| Crystal | Space group | Case | Theory | Remark | Result |
|---|---|---|---|---|---|
| Ba7Ga3O2 | No. 65 | - | r²SCAN | without LO-TO splitting | highest optical phonon frequency at Γ 265 1/cm |
| Mg2Hf2SbAs | No. 63 | - | r²SCAN | - | atomic volume 21.6 Å3/atom |
| C10H6Se2 | P-1 | - | r²SCAN+D3(BJ)-ATM | - | average electron effective mass 1.43 m_0 |
| C15Bi2O15W3 | No. 2 | under an applied pressure of 2 GPa | LDA | - | computed energy gap 1.97 eV |
| Zr2TiNbSi4 | No. 6 | - | r²SCAN | - | volumetric mass density 5.530 g/cm3; mean NN distance 2.542 angstrom; cell length a 5.179 angstrom; b-axis lattice constant 3.729 angstrom; c 6.774 angstrom; β (conventional cell) 91.33 degrees |
| Mn2Pd4InP | No. 166 | - | r²SCAN | - | volumetric mass density 9.232 g/cm3; mean NN distance 2.590 angstrom; cell length a 4.435 angstrom; c 21.59 angstrom; ⟨dNN⟩ (P site, 8-fold coordination) 2.621 angstrom |
| YAlO3 | Pnma | +0.5% biaxial strain in the (001) plane | PET-MAD-S 1.6 (machine-learned potential) | - | strain energy 0.584 meV/atom; mean biaxial stress (tension positive) 1.823 GPa |
| TaCu3Al2 | P63/mmc | - | r²SCAN | - | cell length a 4.114 angstrom; c 11.14 angstrom; volumetric mass density 8.659 g/cm3; mean NN distance 2.494 angstrom |
| NpCuSbO | No. 129 | - | r²SCAN | - | total magnetic moment per atom 0.84 μB/atom |
| In3Ga2P2Sb3 | No. 160 | - | PET-OMat-S (machine-learned potential) | - | lowest optical-branch frequency at the BZ center (negative for an imaginary mode) 27.43 1/cm |
| Ba2GeSe4 | No. 11 | - | WC | doubtful: it includes the strain energy of another functional's geometry | enthalpy of formation -1.43 eV atom⁻¹ |
| Zr8SiC3 | R-3m | at 12 GPa | r²SCAN | - | N(E) within ~0.4 eV of EF 0.513 states/eV per atom |
| ZrNbSn2Te8 | No. 6 | - | rev-vdW-DF2 | - | atomic volume 31.0 Å3/atom |
| WAlO4 | No. 65 | [010] axis strained uniaxially by -1.5% | r²SCAN | - | N(E) within ~0.2 eV of EF 0.156 states/eV per atom; strain energy 2.783 meV/atom; longitudinal stress in uniaxial tension (+) or compression (−) -6.097 GPa |
| Ta2PdNi3Al2 | No. 156 | - | EAM (force field) | - | lowest optical-branch frequency at the BZ center (negative for an imaginary mode) 66.64 1/cm |
| Fe4ZnGa3 | No. 166 | - | HISS | doubtful: the run may have ended in a false, metastable or unconverged electronic or spin state | total magnetic moment per atom 1.27 μB/atom |
| KTlBiH | P3m1 | - | vdW-DF2 | - | enthalpy of formation -0.09 eV atom⁻¹ |
| RuRh | No. 164 | [11-20] axis strained uniaxially by +2% | r²SCAN | - | N(E) within ~0.2 eV of EF 1.178 states/eV per atom; strain energy 6.700 meV/atom; longitudinal stress in uniaxial tension (+) or compression (−) 7.899 GPa |
| WMo2Ni | No. 123 | - | r²SCAN | - | θD^el 345.5 K |
| Hf2Nb2C3 | C2/m | - | PET-MAD-S 1.6 (machine-learned potential) | - | enthalpy of formation -0.90 eV atom⁻¹ |
| Ge4SiC5 | Cm | - | MACE-MPA-0 (machine-learned potential) | - | modulus of rigidity (Hill average) 87.49 GPa; Hill Young's modulus EH 223.2 GPa; νH 0.275; Vickers hardness predicted by an empirical model 13.21 GPa; vL (polycrystal) 7.363 km/s; speed of sound (shear waves, polycrystal) 4.100 km/s |
| TaMoRu2Ni2Si6 | No. 8 | [001] axis strained uniaxially by +1% | r²SCAN | - | maximum first-shell Ru–neighbour separation r_max 2.538 angstrom; mean transverse strain ε_trans -0.397 % |
| Zn2HfSnO6 | No. 146 | - | HSE06 | - | computed min. direct gap 4.185 eV |
| Cs2SrTe2 | No. 72 | - | PBEsol | - | atomic volume 51.8 Å3/atom |
| Ti3VMo4Pd4 | No. 38 | - | PBEsol | - | atomic volume 14.9 Å3/atom |
| C2H7N3O2 | No. 2 | -2.4% (010) biaxial strain | MACE-MPA-0+D3(BJ) (machine-learned potential) | - | strain energy 1.327 meV/atom; mean biaxial stress (tension positive) -1.057 GPa |
| GdY3Sc4O12 | No. 6 | - | SevenNet-0 (machine-learned potential) | - | atomic volume 12.6 Å3/atom |
| Cd3Hg2ZnTe6 | No. 156 | - | r²SCAN | - | atomic volume 34.1 Å3/atom |
| Zr3W3C5 | Cm | -1% biaxial strain in the (001) plane | vdW-DF-cx | - | N(E) within ~0.4 eV of EF 0.372 states/eV per atom |
| Mn2CoGe | No. 123 | - | PBEsol | - | atomic volume 11.6 Å3/atom |
| Mg4CdHgS6 | No. 1 | - | PBEsol | doubtful | harmonic mean of the directional hole effective masses 0.559 m_0 |
| BaScAlO4 | No. 74 | - | PBEsol | - | atomic volume 13.5 Å3/atom |